DFT results

Q: What does LAK on r2SCAN+rVV10 geometries give for hexagonal 2H-WSe2 (P63/mmc) with Se sites 2.08% occupied by Ge (6.7×10²⁰ dopants/cm³) (bulk layered compound, periodic impurities in the neutral charge state, lattice vectors from r2SCAN+rVV10 before doping, SOC off) (remark: not checked against measurements; the valence band edge is ill-defined)?
A: The calculated mean energy of the Ge p level in the gap above the valence band edge is 0.43 eV, the calculated Ge p in-gap band minimum above the valence-band edge is 0.37 eV, the calculated top of the Ge p level in the gap, above the valence band edge is 0.55 eV, the Ge p gap-state occupancy is 0.0 % and the germanium share of the germanium p level in the band gap is 31 %.